{"compound": "Co1 Fe1 Mg1 Nb1", "space_group": "P4/mmm", "system": "2/2 superlattice", "method": "r2SCAN meta-GGA", "ΔEf [eV atom⁻¹]": 0.2}